r2SCAN+rVV10 run on CdInBr3 (space group Pnma) finished: splitting of the top two valence bands = 0.00 eV
r2SCAN+rVV10 run on rhombohedral promethium uranium sulfide (Pm6US12) (space group R-3) finished: splitting of the top two valence bands = 0.00 eV